4H-SiC (P63mc), Pb on C's site, 4H polytype, hexagonal (h) C site, neutral, averaged over directions by PBEsol (partly with r2SCAN force constants) + T-matrix and Boltzmann transport (remark: the same calculation in r2SCAN missed its lab check; rough, as it's largely extrapolated to long waves; from a small supercell, whose images affect the defect strongly) → lattice thermal conductivity at 300 K (1e21 defects/cm³) 29.5 W/(m K)